{"formula": "Zr2TaS5Te", "sg": "Cm, #8", "case": "+1% isotropic strain within the (001) plane", "xc": "r2SCAN+D3(BJ)", "length of lattice vector a [angstrom]": 18.95, "lattice parameter b [angstrom]": 3.624, "unit-cell parameter c [angstrom]": 6.181, "mass density [g/cm^3]": 5.096, "mean distance to the closest neighbouring atom [angstrom]": 2.546, "shortest Te–neighbor distance in the first coordination shell [angstrom]": 2.886}
{"formula": "Sc4IrCu3", "sg": "P4/mmm, #123", "xc": "r2SCAN", "length of lattice vector a [angstrom]": 3.208, "unit-cell parameter c [angstrom]": 13.09, "mass density [g/cm^3]": 6.935, "mean distance to the closest neighbouring atom [angstrom]": 2.790}